DFT results

According to DFT (r2SCAN), MgNb$_4$Ir$_5$ (#123) has a volume-normalized absorption cross section of a small nanosphere in water (400–700 nm) of 9.3 μm²/μm³ and a volume-normalized absorption cross section of a small nanosphere in water (700–1350 nm) of 6.4 μm²/μm³. According to DFT (r2SCAN), MgRu$_2$P$_2$ (#139) has a volume-normalized absorption cross section of a small nanosphere in water (400–700 nm) of 14 μm²/μm³ and a volume-normalized absorption cross section of a small nanosphere in water (700–1350 nm) of 8.3 μm²/μm³. At the DFT (r2SCAN) level, Zr$_3$Ni$_5$ (#63) shows an average Zr Bader charge of 1.54 e and an average Ni Bader charge of -0.93 e. At the DFT (r2SCAN) level, La2Pd5Zn3 (Ibam) shows a minimum Pd–Zn interatomic distance of 2.51 Å and a minimum La–Pd interatomic distance of 3.02 Å. According to DFT (r2SCAN), LaCo$_2$GaN (#63) has an average La Bader charge of 1.65 e, an average Co Bader charge of 0.02 e, an average Ga Bader charge of -0.22 e and an average N Bader charge of -1.46 e. According to DFT (r2SCAN), La$_2$CSe (#166) has a mean atomic volume of 24.9 Å^3/atom. At the DFT (r2SCAN) level, AgSe2 (Pnnm) shows an electric field gradient V$_{zz}$ at Ag of -1.35 ×10²¹ V/m², an EFG asymmetry (Ag) of 0.60, an electric field gradient V$_{zz}$ at Se of 38.8 ×10²¹ V/m² and an EFG asymmetry (Se) of 0.16. According to r²SCAN+rVV10, Rb$_3$Pb$_2$PuS$_6$ (#12) has an average atomic basin volume of rubidium from Bader analysis of 28.0 Å^3, an average atomic basin volume of lead from Bader analysis of 25.1 Å^3, an average atomic basin volume of plutonium from Bader analysis of 18.3 Å^3 and an average atomic basin volume of sulfur from Bader analysis of 32.1 Å^3.